At the LAK with a full core hole on r²SCAN geometries level, an O atom (of a hydroxyl; neighbours Ga at 1.87 Å (which has 4 O), Zn at 2.09 Å (4 O), Zn at 2.09 Å (4 O); H at 1.000 Å; 1.0 Å from the defect) at interstitial H (charge +1; as a hydroxyl; nearest metals Ga at 2.5 Å, Zn at 2.5 Å, Zn at 2.5 Å, Zn at 2.6 Å and Ga at 3.0 Å) in amorphous InGaZnO4 (remark: such values missed their lab check; a learned potential made the glass) shows a shift of the onset of the O K-edge absorption (relative to the same atom without the defect) of 2.40 eV and a shift of the centroid of the O K-edge absorption (relative to the same atom without the defect) of 1.13 eV.